[r2SCAN+rVV10] layered hexagonal GaN doped with 8.33 cat% Lu, held flat, stress-free, one quasi-random Ga44Lu4N48 cell (remark: not checked against measurements): unit-cell dimension a = 3.355 angstrom, c lattice parameter = 4.685 angstrom
[r2SCAN+rVV10] Si(100)-(2×1), with one H on each dimer atom, gain peak (mostly the antisymmetric C-H stretch of CH3 bonded to C) in the infrared difference spectrum (after less before, reacting groups only, field normal to the surface, 20 cm-1 line width) of the step Si-H* + Si(nPr)(OMe)3 → Si-Si(nPr)(OMe)2* + MeOH, 1.2 nm² cell (remark: the product may have lower forms): harmonic vibrational wavenumber ν̃ = 3086 cm⁻¹
[scalar-relativistic r2SCAN] Rb–Ir pair (neutral atoms, isolated), lowest electronic state found, positive if the Ir end is positive: μ(R = 2.4 Å) = -7.28 D
[r2SCAN-D4//PBE0-D3(BJ)] gas-phase reaction TiCp(OMe)3 + HF → TiCpF(OMe)2 + MeOH (remark: not checked against measurements): ΔH(298 K) of reaction = -48.8 kJ mol⁻¹
[rev-vdW-DF2] MoO2(a) → MoO(a) + O(a) on the Si-terminated (110) face of Mo3Si: breaking Mo-O bond distance at the TS = 2.89 angstrom, absolute value of the transition-state imaginary frequency, frozen slab = 52 cm⁻¹, transition-state net Bader charge of the adsorbate = -1.98 e, zero-point energy correction to the forward activation energy = -0.02 eV
[r²SCAN] Mg2Ir5BeB2 [P4/mbm, tetragonal], r2SCAN structure: Sharvin conductance per unit area through the (001) plane = 0.885 ×10¹⁵ S/m², Sharvin conductance per unit area through the (100) plane = 0.412 ×10¹⁵ S/m², Sharvin conductance per unit area through the (110) plane = 0.390 ×10¹⁵ S/m², Sharvin conductance per unit area through the (101) plane = 0.856 ×10¹⁵ S/m², Sharvin conductance per unit area through the (111) plane = 0.831 ×10¹⁵ S/m²
[LAK on r2SCAN geometries] amorphous indium gallium zinc oxide with an atomic ratio of In:Ga:Zn = 4:1:1, In atom (bonded to 6 O; 2.53 Å from the defect) at interstitial H (charge +1; as a hydroxyl; nearest metals Ga at 2.5 Å, In at 2.5 Å, In at 2.5 Å, Zn at 2.7 Å and In at 3.3 Å) (remark: such values missed their lab check, which had only other elements; a learned potential made the glass): ¹¹⁵In quadrupolar coupling constant C_Q = 208 MHz
[HSE06] CsCl-type LuPd [Pm-3m, cubic], r2SCAN structure: product of bulk resistivity and electron mean free path, ρ₀λ, for constant mean free path = 8.40 ×10⁻¹⁶ Ω m²
[PBEsol] Ru on a Ni site at the Σ9 (221)[1-10] symmetric tilt grain boundary of CsCl-structured NiAl, one solute atom per 0.74 nm² (remark: not checked against measurements; the cut leaves faces that lie above the crystal's plain ones): Rice-Wang strengthening energy per solute atom (positive = strengthening, negative = embrittling), solute in its most stable site on either fracture surface = -0.11 eV
[ωB97M-V/C-PCM//B3LYP-D4] the aqueous cleavage of the Sc-O bond of Sc(OH)F(H2O)-OSc(OH)2(H2O) (a cluster model of Sc2O3) by OH⁻, 3 further explicit waters, etchant at 1 mol/L, hydrolysis (remark: this method missed its lab check; includes the metal's uptake of water; the metal may hold too few waters; forms with a further bridge, which can be much lower, were left out): relative Gibbs energy of the pre-reactive complex (25 °C, separated reactants as zero) = -132.1 kJ mol⁻¹, free energy barrier to Sc–O bond breaking measured from the isolated reactants at 25 °C = -83.7 kJ mol⁻¹, ΔG_PC relative to isolated reactants (T = 25 °C) = -86.7 kJ mol⁻¹
[r2SCAN+rVV10] Zr impurity replacing Hf at the 180° DW on (010) in the polar o-phase (Pca2_1) of HfO2, with the tetragonal pattern kept and the polar layers in register, at -1% biaxial strain across the polar axis, charge 0, defect at (0, 0, 0) of the non-polar parent's cell, one defect per 53 Å² of wall (remark: not checked against measurements): energy of attraction between the defect and the domain wall (negative if they repel) = 0.035 eV, magnitude of the defect energy difference between the two domains = 0.000 eV
[transition-state theory on rev-vdW-DF2//r2SCAN+rVV10] a-SiO2 slab with 4.1 surface OH per nm², reaction O-[C3H9Si]* + Mo(NMe2)4 → O-Mo(NMe2)3* + [C3H9Si]NMe2 (Mo(NMe2)4 = tetrakis(dimethylamido)molybdenum) at a full inhibitor layer of (dimethylamino)trimethylsilane (bound by SiMe3(NMe2) + H* → SiC3H9* + C2H7N; 2.8 per nm²), less one molecule per cell,, 1.45 nm² cell, gas at 10 Pa (remark: not checked against measurements; from a constrained structure, not a true saddle; one patch of a glass that a learned potential made; the slab has a lower form; with estimated vibrations): decadic logarithm of the rate coefficient in s⁻¹ for reaction out of the adsorbed state at 250 °C = -14.0
[PBEsol on HSE06 geometries] zinc-blende Si0.5Ge0.5, C in an interstitial position (C_{i}), an ordered alloy, charge +1, spin 1/2, about C2v symmetry, nucleus: Si with 4 Ge at 2.33 to 2.41 Å, 3.49 Å from the atom with the most spin, mean of 2 alike (remark: sensitive to the k-mesh; rough, as it's sensitive to the k-mesh; the isotropic part lacks core polarization): isotropic part of the ²⁹Si hyperfine tensor = -22.8 MHz, silicon-29 dipolar hyperfine coupling constant (A∥ − A_iso)/2 = -1.34 MHz
[r2SCAN + T-matrix and Boltzmann transport] cubic BAs [F-43m, cubic], Sb replacing As (Sb_{As}), neutral, 1e20 defects/cm³ (remark: this method missed its lab check): average phonon-defect scattering rate at 1.5 THz due to the mass difference only = 0.10 ns⁻¹, average phonon-defect scattering rate at 2 THz due to the mass difference only = 0.37 ns⁻¹, average phonon-defect scattering rate at 3 THz due to the mass difference only = 3.4 ns⁻¹, average phonon-defect scattering rate at 4 THz due to the mass difference only = 31 ns⁻¹, average phonon-defect scattering rate at 6 THz due to the mass difference only = 28 ns⁻¹, average phonon-defect scattering rate at 8 THz due to the mass difference only = 27 ns⁻¹
[ωB97M-V/SMD//B3LYP-D4] oxidative attack of CH3C(O)OOH on the Si–H bond of the SiGe model cluster Si(GeH3)2(OH)-H in aqueous solution, 3 further explicit waters, etchant at 1 mol/L, multistep oxidation (remark: this method missed its lab check): electronic energy of the post-reaction complex with respect to the separated reactants = -486.6 kJ mol⁻¹
[r²SCAN] amorphous In-Zn oxide (In:Zn = 1:2), In atom (bonded to 5 O; 3.99 Å from the defect) at an O vacancy holding two H (charge 0; as two H on metals; the missing O was bonded to 4 In; nearest metals In at 2.3 Å, In at 2.6 Å, In at 2.6 Å, In at 2.8 Å and Zn at 3.0 Å) (remark: not checked against measurements; a learned potential made the glass; with the core hole its sign may differ): initial-state In 1s binding energy relative to the average for indium in the defect-free film = -0.04 eV, defect-induced initial-state shift in the In 1s binding energy of the same atom = -0.17 eV
[rev-vdW-DF2] reaction cod* → cyclo[CCH2CH2CHCHCH2CH2CH]* + H* on Ir(111), cod: 1,5-cyclooctadiene: breaking C-H bond distance at the TS = 1.46 angstrom, absolute value of the transition-state imaginary frequency, frozen slab = 562 cm⁻¹, transition-state net Bader charge of the adsorbate = -0.24 e, zero-point energy correction to the forward activation energy = -0.14 eV
[rev-vdW-DF2] SiCl3I* on Si-terminated NiSi2(111) (remark: this method missed its lab check): E_ad (negative = bound) = -0.50 eV, formation energy with HCl(g), SiH4(g), HI(g) and H2(g) as reference species = -3.50 eV
[r2SCAN on r2SCAN+rVV10 geometries] pristine Ru(0001), C atom (in CH3; bonded to 3 H, and to 3 Ru of the surface) of reacted ZnMe2 (split into CH3Zn (on Ru) and CH3 (on Ru)), coverage 0.99 per nm² (remark: other products may be lower): net Bader charge of the carbon atom in the ground state = -0.44 e, QTAIM charge of C in the presence of the core hole, including the hole's charge = -1.20 e, change in adsorbate Bader electron population from the ground state to the core-hole state (overestimates electron transfer) = 0.69
[HSE06] diamond (C), substitutional Mg impurity (Mg_{C}), charge +1, spin 3/2, about Td symmetry, nucleus: Mg with 12 C at 1.87 to 2.56 Å, part of the defect, 1.87 Å from the atom with the most spin: e²qQ/h for ²⁵Mg = 0.00 MHz, Voronoi spin population of the atom = 0.193 electrons, l = 0 projected spin population in the atom's PAW sphere = -0.015 electrons, l = 1 component of the spin population in the atom's PAW sphere = 0.124 electrons, d-orbital spin population in the atom's PAW sphere = 0.056 electrons
[PBEsol] polar orthorhombic (Pca2_1) ZrO2, Y on 3.12% of cation sites, Ga on 3.12% of cation sites, compensating O vacancies on 1.56% of O sites, stress-free, one quasi-random Zr30YGaO63 cell, lowest unconstrained path found for polarization reversal in 32 formula units (remark: not checked against measurements; its saddle is one of uniform reversal): switching barrier E_b = 23.4 meV per formula unit
[LAK on r2SCAN geometries] amorphous indium gallium zinc oxide with an atomic ratio of In:Ga:Zn = 1:3:6, Zn atom (neighbours O at 1.88, 1.88 and 1.90 Å; nearest metal Zn at 2.80 Å; 1.69 Å from the defect) at an O vacancy holding one H (charge 0; as H on metal; the missing O was bonded to 1 Ga and 3 Zn; nearest metals Zn at 1.6 Å, Zn at 1.7 Å, Zn at 1.8 Å, Zn at 3.5 Å and Zn at 3.5 Å) (remark: not checked against measurements; a learned potential made the glass; the isotropic part lacks core polarization; this form is never the stable one in HSE06): zinc-67 isotropic hyperfine constant = -20.1 MHz, smallest-magnitude ⁶⁷Zn A-tensor principal component = -13.1 MHz, ⁶⁷Zn hyperfine tensor eigenvalue of second-largest magnitude = -22.3 MHz, ⁶⁷Zn hyperfine principal value (largest in magnitude) = -24.8 MHz
[HSE06] Al2O3/In0.5Ga0.5As(001) stack (cation-terminated substrate), O atom (bonded to 4 Al at 1.76 to 2.28 Å; 6.3 Å into the amorphous Al2O3 from the interface) in a stack (remark: one small model of the interface; the alloy is an ordered stand-in): IAO partial charge on O in the ground state = -0.89 e
[RPBE//rev-vdW-DF2] H transfer from adsorbed cyclo[CH2CH2CH2CH2CH] to the Si-terminated RhSi(011) surface (MnP type, indexed with b < a < c) to form adsorbed cyclo[CH2CH2CH2CHCH] (remark: not checked against measurements): energy of reaction with all species adsorbed separately = 0.54 eV